Simulation summary

With DFT (r2SCAN), we obtain for RbAuC2 (P4/mmm) a median of the energy distribution of optical transitions of 5.254 eV.

Calculations on NbMoNi6 (P-3m1) (2 + 2 superlattice) with DFT (r2SCAN) yield a volume of 11.8 Å3/atom.